indium gallium zinc oxide (InGaZnO4) (space group P2/m, monoclinic), Mn replacing Ga, Ga and Zn ordered in rows, charge +1, spin 3/2, about Cs symmetry, nucleus: In with 6 O at 2.13 to 2.26 Å, 3.62 Å from the atom with the most spin, mean of 2 alike by DD-PBE0 on HSE06 geometries (remark: the isotropic part lacks core polarization) → ¹¹⁵In isotropic hyperfine constant 9.03 MHz, anisotropic ¹¹⁵In hyperfine interaction constant b (A∥ = a + 2b) 0.93 MHz
bixbyite In2O3 (space group Ia-3), Fe on In's site, charge 0, spin 5/2, on the In site with 6 O at a mean 2.19 Å, about C2 symmetry, nucleus: In with 6 O at 2.13 to 2.24 Å, 3.83 Å from the atom with the most spin, mean of 2 alike by DD-PBE0 on HSE06 geometries (remark: the isotropic part lacks core polarization) → ¹¹⁵In isotropic hyperfine constant 4.30 MHz, anisotropic ¹¹⁵In hyperfine interaction constant b (A∥ = a + 2b) 0.67 MHz